{"compound": "LiMn2S4", "space_group": "Fd-3m", "method": "DFT (LDA)", "net magnetic moment [μB/atom]": 0.71}
{"compound": "SrCr2As2", "space_group": "I4/mmm", "method": "BLYP", "net magnetic moment [μB/atom]": 0.00}
{"compound": "CrFeGa2", "space_group": "P4/mmm", "system": "+2.4% strain applied along the [110] axis", "method": "WC", "net magnetic moment [μB/atom]": 0.00}
{"compound": "Fe4Co3Pd", "space_group": "Im-3m", "method": "DFT (LDA)", "net magnetic moment [μB/atom]": 2.04}
{"compound": "CuCo3", "space_group": "P-6m2", "system": "sheared by +3.38% between the [1-100] and [0001] axes", "method": "DFT-PBEsol", "net magnetic moment [μB/atom]": 1.21}
{"compound": "VNbO4", "space_group": "Cmmm", "system": "(001)-plane biaxial strain: +1.5%", "method": "DFT-PBEsol", "net magnetic moment [μB/atom]": 0.30}
{"compound": "MnPtPdNi5", "space_group": "Pmmm", "method": "DFT-PBE", "net magnetic moment [μB/atom]": 0.83}
{"compound": "LiFeBiNbO6", "space_group": "Pm", "system": "at the lattice parameters of LiScBiNbO6", "method": "WC", "net magnetic moment [μB/atom]": 0.49}
{"compound": "Zr2VSnSe8", "space_group": "P-3m1", "method": "DFT-r2SCAN", "net magnetic moment [μB/atom]": 0.09}
{"compound": "Mn3PtNi8", "space_group": "P4/mmm", "system": "(001)-plane biaxial strain: +2.4%", "method": "DFT-PBE", "net magnetic moment [μB/atom]": 1.24}
{"compound": "FeNbO4 (iron orthoniobate)", "space_group": "Cmmm", "system": "(001)-plane biaxial strain: +2%", "method": "DFT-PBEsol", "remark": "not the ground state", "net magnetic moment [μB/atom]": 0.82}
{"compound": "FeMoPBi", "space_group": "P3m1", "system": "+3.38% shear strain between [0001] and [1-100]", "method": "DFT-PBE", "net magnetic moment [μB/atom]": 0.31}
{"compound": "KNi3F7", "space_group": "Imma", "method": "PBE+U", "net magnetic moment [μB/atom]": 0.00}
{"compound": "Cr2Se3 (dichromium triselenide)", "space_group": "R-3", "method": "DFT-r2SCAN", "net magnetic moment [μB/atom]": 0.00}
{"compound": "Y2CrFeO6", "space_group": "P2_1/c", "method": "DFT-r2SCAN", "net magnetic moment [μB/atom]": 0.20}
{"compound": "TiPtAl2", "space_group": "Fm-3m", "system": "+1% strain applied along the [110] axis", "method": "DFT-PBE", "net magnetic moment [μB/atom]": 0.53}